First-principles data

Within LDA, a (101) film of BaRu2As2 (about 8 Å thick (on the ordered crystal's own axes), with Bi for the outermost As) is found to have a workfunction of 4.4 eV. Within GGA-PBEsol, a neutral vacancy on the titanium sublattice in TiBiAl2O6 (space group R3) (40-atom cell, from the pure elements) is found to have a formation energy of 1.6 eV. A carbon substitutional on gallium in Ga2S2Te (space group I41md) (1 in 16) was studied in r²SCAN, where its total magnetization of the cell equals 1 Bohr magnetons and its maximum local spin moment equals 0.281 Bohr magnetons. Within PET-OMat-S (machine-learned potential), MgPd5Ag4 (space group P4/mmm) is found to have an enthalpy of formation of -0.2 eV per atom. Within SevenNet-l3i5 (machine-learned potential), the neutral oxygen interstitial in AuGaTe2 (space group I-42d) (32-atom cell, from the pure elements) is found to have a formation energy of -0.8 eV. Within HSE, the Mg2CdO3(010) surface (space group Cc) (5.0 Å film) is found to have an electron affinity (EA) of 2.9 eV. the Ti3Ni3Ge2Si(10-10) surface (space group P-62m) (5.3 Å film) was studied in HSE, where its calculated electronic band gap equals 0.0 eV. Within HSE, a (010) slab of MgTe2 (magnesium ditelluride) (space group Pnnm) (14.1 Å film) is found to have an average nearest-neighbour interatomic distance of 2.793 Å, a film thickness measured between the outermost atomic centers of 12.46 Å and a minimum interatomic distance of 2.738 Å. A sulfur substitutional on phosphorus (next to 3 Nb and 3 Ti) in TiNb3C2P2 (space group P3m1) (1 in 8) was studied in r²SCAN, where its a equals 3.279 Å, its lattice parameter c equals 11.48 Å, its mean dopant–neighbour distance over the 6 closest atoms equals 2.563 Å and its atomic volume change ΔΩ/Ω0 equals -0.015 %. Within GGA-PBEsol, the BaCuSi(100) surface (space group P4/nmm) (10.4 Å film) is found to have a surface energy per unit area of 0.8 J/m2. Within MACE-MPA-0 (machine-learned potential), LaB8 (space group P6/mmm) is found to have a volume per atom of 15 Å^3/atom. N substituting for S (site 2 of 3) in Ag2GeSbS4 (space group Pmn21) (1 in 16) was studied in GGA-PBEsol (remark: doubtful: the cells may differ in a second way, such as a distortion that only some of them made, so their differences needn't come from the stated change), where its substitution energy E_sub equals 1.5 eV. Within PET-OMat-S (machine-learned potential), clinopyroxene CaFeGe2O6 is found to have a Voigt–Reuss–Hill shear modulus of 39.57 GPa, a Young's modulus (Voigt–Reuss–Hill average) of 103.3 GPa, a Poisson's ratio (Voigt–Reuss–Hill average) of 0.305, a longitudinal wave speed cL in a polycrystal of 5.643 km/s, a polycrystalline transverse sound velocity of 2.990 km/s and an elastic-constant Debye temperature TD of 427.0 K. Within LDA, Mg2Pd2In3 (space group C2/m) (remark: doubtful: it includes the strain energy of another functional's geometry) is found to have an enthalpy of formation of -0.5 eV per atom. Within MS1, the K2PbSn2Se4(010) surface (space group C2/m) (8.3 Å film) (remark: doubtful: it includes the strain energy of another functional's geometry) is found to have a surface energy per unit area of 0.2 J/m2. the Pt4PdNi5(110) surface (space group P4/mmm) (7.6 Å film) was studied in GGA-PBEsol, where its total magnetic moment per atom equals 0.5 μB per atom. A zirconium substitutional on titanium (next to 2 Ge, 2 Mo, 3 Si and 4 Ti) in Ti5Mo5Ge3Si3 (space group Cm) (1 in 10) was studied in r²SCAN, where its DOS within ~0.4 eV of EF equals 0.531 states/eV per atom. Within r²SCAN, Y8ON5 (space group Cmmm) is found to have a mean nearest-neighbour (NN) distance of oxygen for a coordination number of 6 of 2.444 Å. ZrSnGeSiO8 (space group P1) was studied in MACE-MPA-0 (machine-learned potential), where its elastic-constant Debye temperature TD equals 236.7 K. Within PET-MAD-S 1.6 (machine-learned potential), Ta2W9Mo (space group P-3m1) is found to have an enthalpy of formation of 0.0 eV per atom. Within vdW-DF2, a rhodium substitutional on cobalt in Ru2Ir9Co (space group P4/mmm) (1 in 4) (remark: doubtful) is found to have a total magnetization of the cell of 1.117 Bohr magnetons and a maximum local spin moment of 0.565 Bohr magnetons. Within LDA, a two-dimensional crystal of CuC4NH3I (space group P-1) (2 layers) is found to have a valence band maximum below the vacuum level of 4.5 eV. Within EAM (force field), Ti2MoNi (space group P4/mmm) (remark: without LO-TO splitting) is found to have a highest optical phonon frequency at Γ of 256 cm^-1. the D03 Ta3W(110) surface (9.2 Å film) was studied in PET-OMat-S (machine-learned potential), where its surface energy per unit area equals 2.4 J/m2.